DFT results

Se2 Te1 Zn3 (Cc)
functional: r²SCAN
n for E ∥ (θ = 52° from z, φ = 0° from x): 2.632
nb: 2.633
n for E ∥ (θ = 38° from z, φ = 180° from x): 2.638

KHC4O4Cl2 (P1)
functional: r²SCAN
n for E ∥ (θ = 44° from z, φ = −1° from x): 1.493
n for E ∥ (θ = 61° from z, φ = 124° from x): 1.647
n for E ∥ (θ = 60° from z, φ = −127° from x): 1.741